DFT results

We ran r²SCAN on Ca2CuO3(100) (space group Immm, No. 71) (film thickness 9.7 Å) and found that its work function φ is 3.10 eV. When ordered Sr0.5Ca2.5Zn2(110) (space group P4/mmm, No. 123) (film thickness 5.2 Å) is calculated with HSE, the work function φ is 2.90 eV.